O vacancy with added 2 H near the interface of SiO2 on Si(001) (model 3), at a depth of 5.6 Å in amorphous SiO2 from interface 1
functional: r2SCAN
remark: one site in one model; this method missed its lab check
equilibrium Si-H bond length, charge state 0: 1.463 Å
Si-H stretch harmonic vibrational frequency in the 0 charge state: 2327 1/cm
anharmonic Si–H stretch-mode frequency at charge state 0: 2264 1/cm
harmonic Si–²H stretching frequency, charge state 0: 1674 1/cm
anharmonic Si-D stretch wavenumber at charge state 0: 1642 1/cm

O-vacancy–H complex near the interface of HfO2 on SiO2 on Si(001) (model 2), 2.6 Å from the upper (001) face of Si, interface 1, into amorphous SiO2
functional: r2SCAN
remark: one site in one model; this method missed its lab check
equilibrium Si-H bond length, charge state 0: 1.464 Å
Si-H stretch harmonic vibrational frequency in the 0 charge state: 2321 1/cm
anharmonic Si–H stretch-mode frequency at charge state 0: 2257 1/cm
harmonic Si–²H stretching frequency, charge state 0: 1670 1/cm
anharmonic Si-D stretch wavenumber at charge state 0: 1637 1/cm

H-decorated P_Si near the (001) Si–HfO2 interface, 8.5 Å below the upper HfO2/Si(001) interface (interface 1), in the Si
functional: r2SCAN
remark: one site in one model; the passivant doesn't stay bonded at the defect; this method missed its lab check
equilibrium Si-H bond length, charge state 0: 1.611 Å
Si-H stretch harmonic vibrational frequency in the 0 charge state: 1389 1/cm
harmonic Si–²H stretching frequency, charge state 0: 999 1/cm
anharmonic Si-D stretch wavenumber at charge state 0: 925 1/cm

4H-decorated Si vacancy near the Si4O5N2/Si(001) interface, Si side of interface 1, d = 3.4 Å
functional: r2SCAN
remark: one site in one model; this method missed its lab check
equilibrium Si-H bond length, charge state 0: 1.479 Å
Si-H stretch harmonic vibrational frequency in the 0 charge state: 2237 1/cm
anharmonic Si–H stretch-mode frequency at charge state 0: 2161 1/cm
harmonic Si–²H stretching frequency, charge state 0: 1609 1/cm
anharmonic Si-D stretch wavenumber at charge state 0: 1570 1/cm

Si dangling bond (backed by three O) with added H near the interface of SiO2 on Si0.5Ge0.5(001) strained to Si, at a depth of 3.2 Å in amorphous SiO2 from interface 2
functional: r2SCAN
remark: one site in one model; this method missed its lab check
equilibrium Si-H bond length, charge state 0: 1.466 Å
Si-H stretch harmonic vibrational frequency in the 0 charge state: 2301 1/cm
anharmonic Si–H stretch-mode frequency at charge state 0: 2235 1/cm
harmonic Si–²H stretching frequency, charge state 0: 1656 1/cm
anharmonic Si-D stretch wavenumber at charge state 0: 1621 1/cm

an O vacancy with added 2 H near the interface of SiO2 on Si0.75Ge0.25(110) strained to Si, 0.3 Å into the amorphous SiO2 from interface 1
functional: r2SCAN
remark: one site in one model; this method missed its lab check
equilibrium Si-H bond length, charge state 0: 1.484 Å
Si-H stretch harmonic vibrational frequency in the 0 charge state: 2224 1/cm
anharmonic Si–H stretch-mode frequency at charge state 0: 2160 1/cm
harmonic Si–²H stretching frequency, charge state 0: 1600 1/cm
anharmonic Si-D stretch wavenumber at charge state 0: 1567 1/cm